We ran r²SCAN+rVV10 on a Sc4RuCo(100) slab (space group I422) (film thickness 9.4 Å) and found that its work function is 2.6 eV.